Computed values

Crystal, Symmetry, Case, Functional, Remark, Result
Pd2RhSn3Y3, P-62m, -, PBEsol, -, mean atomic volume 20.9 Å3/atom
NiV, P4/nmm, "neutral missing Ni atom, Ni-rich case, periodic cell with 32 atoms", LDA, doubtful: it includes the strain energy of another functional's geometry, formation enthalpy 2.16 eV
Al3Co4Fe(110) slab, P4/mmm, 10.0 Å thick film, r2SCAN, -, mean density of states in a window of roughly ±0.2 eV centred on EF 0.407 states/eV per atom; spin polarisation of the electronic states near the Fermi level -9.44 %; maximum spin magnetic moment on a single atom 3.113 μB
Al2Pt8Si, P-1, "Ag substituting for Pt (10-fold site), 1 of 24 replaced", HSE06, -, substitution energy E_sub 0.50 eV